Fe1 Ga1 Zr4(1 1 0) slab in P4/mcc, 9.1 Å thick film
functional: DFT-PBEsol
E_surf: 1.67 J/m²

Al2Ti2GeO9 in C2/m, P substituting for O (site 3 of 7), 1 in 18
functional: r2SCAN+D3(BJ)
substitution energy E_sub: 4.89 eV